Simulation summary

amorphous InGaZnO4 of low density (5.24 g/cm³), Ga atom (bonded to 4 O at 1.82 to 1.90 Å), defect-free, quenched sample 6 | DFT (r2SCAN) (remark: such values missed their lab check; a learned potential made the glass) | NQCC C_Q for Ga-71 -18.9 MHz | EFG asymmetry parameter η 0.62